crystal & space group & case & method & remark & specific surface energy [J/m^2] \\
\hline
trigonal NaIrS$_{2}$(10$\bar{1}$0) surface & P$\bar{3}$m1 & 12.6 Å film & vdW-DF3-opt2 & - & 1.01 \\
monoclinic AuO(001) surface & C2/c & 5.1 Å film & mBEEF & doubtful: it includes the strain energy of another functional's geometry & 1.00 \\